Formula  Symmetry  System  Method  Remark  Mean density of states in a window of roughly ±0.2 eV centred on E_F [states/eV per atom]  Strain energy per atom [meV atom⁻¹]
ordered Ta₀.₅Nb₀.₅N  Pmm2, No. 25  under biaxial strain of +2% in the (010) plane, other dimensions fixed  GGA-PBE  doubtful  0.052  20.98